compound	space group	method	result	observed
RbLiSO3·2H2O	#8	r2SCAN shifted to the HSE06 gap	zero-frequency electronic refractive index 1.54; high-frequency dielectric constant ε_∞ 2.38; real refractive index (589 nm) 1.56; long-wavelength birefringence 0.034; optical birefringence at 589 nm 0.036; Abbe value 57	-
Sc2Pd2BiSb	Pm	r2SCAN shifted to the HSE06 gap	zero-frequency electronic refractive index 4.23; high-frequency dielectric constant ε_∞ 17.9; real refractive index (589 nm) 4.46; long-wavelength birefringence 0.003; optical birefringence at 589 nm 0.012; direct absorption onset at α = 1 μm⁻¹ 1.09 eV	-
RbCrH2F6	#15	r2SCAN+U+rVV10 shifted to the HSE06 gap	zero-frequency electronic refractive index 1.44; high-frequency dielectric constant ε_∞ 2.06; real refractive index (589 nm) 1.44; long-wavelength birefringence 0.052; optical birefringence at 589 nm 0.053; Abbe value 78	-
InGaIrO6	#163	r2SCAN shifted to the HSE06 gap	zero-frequency electronic refractive index 2.82; high-frequency dielectric constant ε_∞ 7.97; real refractive index (589 nm) 4.10; long-wavelength birefringence 0.326; optical birefringence at 589 nm 0.613; direct absorption onset at α = 1 μm⁻¹ 1.73 eV	-
Li2CrCl4	#12	r2SCAN+U shifted to the HSE06 gap	zero-frequency electronic refractive index 1.72; high-frequency dielectric constant ε_∞ 2.98; real refractive index (589 nm) 1.75; long-wavelength birefringence 0.050; optical birefringence at 589 nm 0.053; Abbe value 40	-
PbSnTe2	R3m	r2SCAN+rVV10 shifted to the HSE06 gap	zero-frequency electronic refractive index 4.48; high-frequency dielectric constant ε_∞ 20.1; real refractive index (589 nm) 5.34; long-wavelength birefringence 0.421; optical birefringence at 589 nm 0.138; direct absorption onset at α = 1 μm⁻¹ 1.25 eV	Pb0.50Sn0.50Te (alloy, NaCl type, Fm-3m): electronic permittivity = 35.3 (4.5e+20 carriers per cm³, 77 K, p-type, Drude fit, infrared reflectivity)
Cs3Ge2Br4Cl3	#44	r2SCAN+rVV10 shifted to the HSE06 gap	zero-frequency electronic refractive index 2.17; high-frequency dielectric constant ε_∞ 4.69; real refractive index (589 nm) 2.36; long-wavelength birefringence 0.230; optical birefringence at 589 nm 0.313; direct absorption onset at α = 1 μm⁻¹ 1.75 eV	-
CrTiVS4	Cm	r2SCAN shifted to the HSE06 gap	zero-frequency electronic refractive index 3.66; high-frequency dielectric constant ε_∞ 13.4; real refractive index (589 nm) 3.37; long-wavelength birefringence 0.648; optical birefringence at 589 nm 2.615; direct absorption onset at α = 1 μm⁻¹ 1.55 eV	-
Cu2FeF6	#14	r2SCAN+U shifted to the HSE06 gap	zero-frequency electronic refractive index 2.07; high-frequency dielectric constant ε_∞ 4.27; long-wavelength birefringence 0.506; optical birefringence at 589 nm 1.128; direct absorption onset at α = 1 μm⁻¹ 1.48 eV; calculated offset of the absorption onset above the band gap 0.00 eV	-
C4H12Cl9NW3	#164	r2SCAN+rVV10 shifted to the HSE06 gap	zero-frequency electronic refractive index 2.09; high-frequency dielectric constant ε_∞ 4.37; real refractive index (589 nm) 2.26; long-wavelength birefringence 0.023; optical birefringence at 589 nm 0.019; direct absorption onset at α = 1 μm⁻¹ 1.55 eV	-
polar lithium osmate	-	r2SCAN shifted to the HSE06 gap	zero-frequency electronic refractive index 3.40; high-frequency dielectric constant ε_∞ 11.6; real refractive index (589 nm) 5.99; long-wavelength birefringence 0.215; optical birefringence at 589 nm 0.899; direct absorption onset at α = 1 μm⁻¹ 2.00 eV	-
Fe7Ti3O15	#9	r2SCAN+U shifted to the HSE06 gap	zero-frequency electronic refractive index 2.44; high-frequency dielectric constant ε_∞ 5.96; real refractive index (589 nm) 2.55; long-wavelength birefringence 0.139; optical birefringence at 589 nm 0.126; direct absorption onset at α = 1 μm⁻¹ 1.53 eV	-